DFT results

* LiRh$_3$ in Imm2, (100) single crystal, transport along [001], fully diffuse surface scattering (p = 0): r2SCAN + a Boltzmann size-effect model (remark: not checked against measurements; its bulk resistivity comes from a calculation that missed its lab check) thin-film resistivity at 295 K (5 nm thick) 20.3 μΩ cm, thin-film resistivity at 295 K (10 nm thick) 16.0 μΩ cm, thin-film resistivity at 295 K (20 nm thick) 13.9 μΩ cm